First-principles data

[DFT (r2SCAN)] Ta3Nb3C4N2 (Pm) (remark: doubtful: the cell and its end members may not have kept one structure): E_mix (ref. TaNbN2 and TaNbC2, both Pm) = -18.04 meV atom⁻¹